DFT results

KAuSe₂ (potassium gold selenide) (P4/mbm)
functional: SCAN
calculated energy gap: 1.21 eV

Sr₂Zn₅Sn₃ intermetallic (P4mm), neutral tin-on-zinc antisite (next to 2 Sn and 2 Zn), 30-atom cell, from the pure elements
functional: r2SCAN
formation energy E_f: 0.21 eV

LuCu₂O₄ (lutetium copper oxide) (I4₁/a)
functional: MACE-MPA-0 (machine-learned potential)
enthalpy of formation: -1.85 eV per atom

Cr₃GaC₂ (chromium gallium carbide) (P6₃/mmc), neutral chromium vacancy (6-fold site), 48-atom cell
functional: BEEF-vdW
electronic DOS in a window of about ±0.4 eV centered on the Fermi energy: 0.805 states/eV per atom
spin polarization P close to the Fermi level: 30.01 %
net spin magnetization integrated over the cell: 25.98 μ_B
maximum local spin moment: 1.658 μ_B